Formula & Space group & Method & Nearest neighbours (As–F) [Å] & Nearest neighbours (Rb–F) [Å] \\
\hline
Rb6AsF12 & R-3 & r2SCAN meta-GGA & 1.74 & 2.69 \\